First-principles data

In-Ga-O in the amorphous phase (In:Ga at. ratio 2:1), In atom (bonded to 6 O; 3.97 Å from the defect) at interstitial H (charge +1; as a hydroxyl; nearest metals Ga at 2.4 Å, In at 2.7 Å, Ga at 2.8 Å, Ga at 3.0 Å and In at 3.2 Å)
functional: r²SCAN
remark: such values missed their lab check, which had only other elements; a learned potential made the glass
C_Q (e²qQ/h) of ¹¹⁵In: 309 MHz
ηQ: 0.15

a-InGaZnO (In:Ga:Zn = 10:1:1), In atom (bonded to 4 O; to 5 O without the defect; 2.30 Å from the defect) at an O vacancy (charge +2; the missing O was bonded to 3 In; nearest metals In at 2.1 Å, In at 2.3 Å, In at 2.5 Å, In at 2.9 Å and In at 3.4 Å)
functional: r²SCAN
remark: such values missed their lab check, which had only other elements; a learned potential made the glass
C_Q (e²qQ/h) of ¹¹⁵In: 209 MHz
ηQ: 0.36

a-InGaZnO (In:Ga:Zn = 5:1:3), In atom (bonded to 6 O at 2.13 to 2.38 Å), quenched, defect-free, sample ID 1
functional: r2SCAN with semicore states
remark: such values missed their lab check, which had only other elements; a learned potential made the glass
C_Q (e²qQ/h) of ¹¹⁵In: 204 MHz

a-InGaZnO (In:Ga:Zn = 2:3:1), In atom (bonded to 6 O at 2.09 to 2.25 Å), quenched, defect-free, sample ID 2
functional: r2SCAN with semicore states
remark: such values missed their lab check, which had only other elements; a learned potential made the glass
C_Q (e²qQ/h) of ¹¹⁵In: 212 MHz

amorphous In2O3, In atom (bonded to 4 O; to 5 O without the defect; 2.19 Å from the defect) at an O vacancy holding one H (charge -1; as H on metal; the missing O was bonded to 3 In; nearest metals In at 1.8 Å, In at 1.9 Å, In at 2.2 Å, In at 3.5 Å and In at 3.5 Å)
functional: HSE06 on r2SCAN geometries
remark: such values missed their lab check, which had only other elements; a learned potential made the glass; it may ionize in a larger cell; metals trap two of the electrons, and in HSE06 such forms are almost never as stable as charge +1
C_Q (e²qQ/h) of ¹¹⁵In: -393 MHz

In-Zn-O in the amorphous phase (In:Zn at. ratio 2:1), In atom (bonded to 6 O at 2.09 to 2.42 Å), quenched, defect-free, sample ID 2
functional: HSE06 on r2SCAN geometries
remark: such values missed their lab check, which had only other elements; a learned potential made the glass
C_Q (e²qQ/h) of ¹¹⁵In: 199 MHz

amorphous InGaZnO4 with a low mass density of 5.53 g cm⁻³, In atom (with a share of the trapped electrons; neighbours O at 2.18, 2.28 and 2.42 Å; nearest metal Ga at 3.05 Å; 3.42 Å from the defect) at interstitial H (charge -1; as a hydroxyl; nearest metals Zn at 2.4 Å, Zn at 2.5 Å, Zn at 2.6 Å, In at 3.3 Å and Ga at 3.4 Å)
functional: HSE06 on r2SCAN geometries
remark: such values missed their lab check, which had only other elements; a learned potential made the glass; it may ionize in a larger cell; metals trap two of the electrons, and in HSE06 such forms are almost never as stable as charge +1; includes a lasting rearrangement of the glass
C_Q (e²qQ/h) of ¹¹⁵In: -231 MHz
ηQ: 0.53

a-InGaZnO (In:Ga:Zn = 5:1:6), In atom (bonded to 6 O; 2.97 Å from the defect) at an O vacancy holding two H (charge +2; as one H on metal and a hydroxyl; the missing O was bonded to 3 In; nearest metals In at 2.0 Å, In at 2.3 Å, In at 2.6 Å, In at 2.9 Å and In at 3.3 Å)
functional: r²SCAN
remark: such values missed their lab check, which had only other elements; a learned potential made the glass
C_Q (e²qQ/h) of ¹¹⁵In: 133 MHz
ηQ: 0.56

amorphous In-Ga-Zn oxide (In:Ga:Zn = 3:1:1), In atom (bonded to 5 O and 1 H; to 6 O without the defect; 1.92 Å from the defect) at interstitial H (charge -1; as H on metal; nearest metals In at 1.9 Å, In at 1.9 Å, Ga at 2.7 Å, Zn at 3.0 Å and Zn at 3.0 Å)
functional: r²SCAN
remark: such values missed their lab check, which had only other elements; a learned potential made the glass; usually not the lowest form at this charge; includes a lasting rearrangement of the glass
C_Q (e²qQ/h) of ¹¹⁵In: -154 MHz
ηQ: 0.61

a-InGaZnO (In:Ga:Zn = 1:2:1), In atom (neighbours O at 2.03, 2.08, 2.12, 2.12 and 2.25 Å; nearest metal Ga at 3.00 Å; 2.3 Å from the defect) at an O vacancy (charge +2; the missing O was bonded to 3 In; nearest metals In at 2.3 Å, In at 2.5 Å, In at 2.7 Å, Ga at 3.3 Å and Ga at 3.9 Å)
functional: LAK on r2SCAN geometries
remark: such values missed their lab check, which had only other elements; a learned potential made the glass
C_Q (e²qQ/h) of ¹¹⁵In: 308 MHz
ηQ: 0.63

In-Ga-O in the amorphous phase (In:Ga at. ratio 1:2), In atom (bonded to 5 O; 3.79 Å from the defect) at interstitial H (charge +1; as a hydroxyl; nearest metals Ga at 2.4 Å, In at 2.5 Å, Ga at 2.6 Å, In at 2.7 Å and Ga at 2.8 Å)
functional: r²SCAN
remark: such values missed their lab check, which had only other elements; a learned potential made the glass
C_Q (e²qQ/h) of ¹¹⁵In: -275 MHz
ηQ: 0.35

a-InGaZnO (In:Ga:Zn = 2:1:1), In atom (bonded to 5 O; to 6 O without the defect; 2.13 Å from the defect) at an O vacancy (charge 0; the missing O was bonded to 3 In and 1 Zn; nearest metals Zn at 1.7 Å, In at 2.1 Å, In at 2.1 Å, In at 2.6 Å and In at 3.5 Å)
functional: HSE06 on r2SCAN geometries
remark: such values missed their lab check, which had only other elements; a learned potential made the glass
C_Q (e²qQ/h) of ¹¹⁵In: -227 MHz

amorphous In-Ga-Zn oxide (In:Ga:Zn = 2:2:1), In atom (with a share of the trapped electrons; neighbours O at 2.11, 2.17 and 2.19 Å; nearest metal In at 2.91 Å; 3.69 Å from the defect) at interstitial H (charge -1; as a hydroxyl; nearest metals Zn at 2.5 Å, Ga at 2.5 Å, In at 2.8 Å, Zn at 2.8 Å and In at 3.0 Å)
functional: r²SCAN
remark: such values missed their lab check, which had only other elements; a learned potential made the glass; metals trap two of the electrons, and in HSE06 such forms are almost never as stable as charge +1
C_Q (e²qQ/h) of ¹¹⁵In: 266 MHz
ηQ: 0.34

In-Ga-O in the amorphous phase (In:Ga at. ratio 1:1), In atom (bonded to 5 O; 3.84 Å from the defect) at an O vacancy (charge +2; the missing O was bonded to 1 In and 3 Ga; nearest metals In at 2.0 Å, Ga at 2.3 Å, Ga at 2.5 Å, Ga at 2.6 Å and Ga at 2.9 Å)
functional: HSE06 on r2SCAN geometries
remark: such values missed their lab check, which had only other elements; a learned potential made the glass
C_Q (e²qQ/h) of ¹¹⁵In: 279 MHz

a-InGaZnO (In:Ga:Zn = 1:3:2), In atom (with a share of the trapped electrons; neighbours O at 2.07, 2.20, 2.28 and 2.44 Å; nearest metal Ga at 2.57 Å; 2.84 Å from the defect) at interstitial H (charge -1; as a hydroxyl; nearest metals Ga at 2.4 Å, Ga at 2.5 Å, Zn at 2.6 Å, Zn at 2.7 Å and In at 2.8 Å)
functional: HSE06 on r2SCAN geometries
remark: such values missed their lab check, which had only other elements; a learned potential made the glass; metals trap two of the electrons, and in HSE06 such forms are almost never as stable as charge +1
C_Q (e²qQ/h) of ¹¹⁵In: -539 MHz
ηQ: 0.12

a-InGaZnO (In:Ga:Zn = 4:2:3), In atom (bonded to 6 O; 3.04 Å from the defect) at interstitial H (charge +1; as a hydroxyl; nearest metals Zn at 2.3 Å, In at 2.4 Å, Ga at 2.5 Å, Zn at 2.7 Å and In at 3.0 Å)
functional: LAK on r2SCAN geometries
remark: such values missed their lab check, which had only other elements; a learned potential made the glass; includes a lasting rearrangement of the glass
C_Q (e²qQ/h) of ¹¹⁵In: -210 MHz

a-InGaZnO (In:Ga:Zn = 3:1:2), In atom (bonded to 5 O; 2.92 Å from the defect) at an O vacancy (charge 0; the missing O was bonded to 3 In and 1 Zn; nearest metals Zn at 1.6 Å, In at 1.9 Å, In at 2.5 Å, In at 2.9 Å and In at 3.1 Å)
functional: HSE06 on r2SCAN geometries
remark: such values missed their lab check, which had only other elements; a learned potential made the glass; it may ionize in a larger cell
C_Q (e²qQ/h) of ¹¹⁵In: 294 MHz

amorphous In-Ga-Zn oxide (In:Ga:Zn = 1:1:4), In atom (bonded to 6 O; 3.87 Å from the defect) at an O vacancy (charge 0; the missing O was bonded to 1 In and 3 Zn; nearest metals Zn at 1.5 Å, Zn at 1.7 Å, In at 1.9 Å, Zn at 2.5 Å and Zn at 3.6 Å)
functional: HSE06 on r2SCAN geometries
remark: such values missed their lab check, which had only other elements; a learned potential made the glass
C_Q (e²qQ/h) of ¹¹⁵In: 108 MHz

a-InGaZnO (In:Ga:Zn = 1:1:2), In atom (bonded to 5 O; 2.55 Å from the defect) at an O vacancy (charge +2; the missing O was bonded to 2 In and 2 Zn; nearest metals Zn at 1.7 Å, In at 2.6 Å, Ga at 3.0 Å, Zn at 3.1 Å and Zn at 3.2 Å)
functional: LAK on r2SCAN geometries
remark: such values missed their lab check, which had only other elements; a learned potential made the glass; includes a lasting rearrangement of the glass
C_Q (e²qQ/h) of ¹¹⁵In: 120 MHz

In-Ga-O in the amorphous phase (In:Ga at. ratio 3:1), In atom (bonded to 5 O at 2.05 to 2.24 Å), quenched, defect-free, sample ID 2
functional: HSE06 on r2SCAN geometries
remark: such values missed their lab check, which had only other elements; a learned potential made the glass
C_Q (e²qQ/h) of ¹¹⁵In: -228 MHz

amorphous In-Zn oxide (In:Zn = 1:1), In atom (bonded to 5 O; 2.72 Å from the defect) at interstitial H (charge -1; as a hydroxyl; nearest metals Zn at 2.4 Å, Zn at 2.5 Å, In at 2.5 Å, In at 2.6 Å and In at 2.7 Å)
functional: r²SCAN
remark: such values missed their lab check, which had only other elements; a learned potential made the glass; it may ionize in a larger cell; metals trap two of the electrons, and in HSE06 such forms are almost never as stable as charge +1; includes a lasting rearrangement of the glass
C_Q (e²qQ/h) of ¹¹⁵In: 243 MHz
ηQ: 0.55

In-Zn-O in the amorphous phase (In:Zn at. ratio 1:3), In atom (bonded to 6 O at 2.08 to 2.41 Å), quenched, defect-free, sample ID 4
functional: r²SCAN
remark: such values missed their lab check, which had only other elements; a learned potential made the glass
C_Q (e²qQ/h) of ¹¹⁵In: 112 MHz
ηQ: 0.35

In-Zn-O in the amorphous phase (In:Zn at. ratio 1:2), In atom (bonded to 6 O; 3.93 Å from the defect) at an O vacancy holding one H (charge -1; as H on metal; the missing O was bonded to 1 In and 3 Zn; nearest metals In at 1.9 Å, Zn at 1.9 Å, Zn at 2.3 Å, Zn at 2.4 Å and Zn at 3.6 Å)
functional: HSE06 on r2SCAN geometries
remark: such values missed their lab check, which had only other elements; a learned potential made the glass; it may ionize in a larger cell; metals trap two of the electrons, and in HSE06 such forms are almost never as stable as charge +1
C_Q (e²qQ/h) of ¹¹⁵In: -230 MHz

In-Zn-O in the amorphous phase (In:Zn at. ratio 5:1), In atom (with a share of the trapped electrons; neighbours O at 2.13, 2.25, 2.26 and 2.40 Å; nearest metal In at 2.89 Å; 1.94 Å from the defect) at an O vacancy holding one H (charge -1; as H on metal; the missing O was bonded to 3 In; nearest metals In at 1.9 Å, In at 2.0 Å, In at 2.4 Å, In at 2.7 Å and Zn at 4.0 Å)
functional: r²SCAN
remark: such values missed their lab check, which had only other elements; a learned potential made the glass; the structure isn't a minimum in HSE06; it may ionize in a larger cell; metals trap two of the electrons, and in HSE06 such forms are almost never as stable as charge +1
C_Q (e²qQ/h) of ¹¹⁵In: -221 MHz
ηQ: 0.81